First-principles data

Q: What does r2SCAN+rVV10 give for a rearranged fluorinated (110)-oriented rutile TiO2 surface with terminal and bridging F species, after adsorption of 0.9 × 10¹⁴ HF molecules/cm² (1.15 nm² cell) (remark: from a provisional projection; sensitive to the slab's thickness)?
A: The ICOHP_avg,before of retained O–Ti back bonds for surface O that ends up bonded to 1 added H is -6.20 eV and the mean ICOHP per intact O–Ti back bond in the modified surface, surface O carrying 1 added H is -3.78 eV.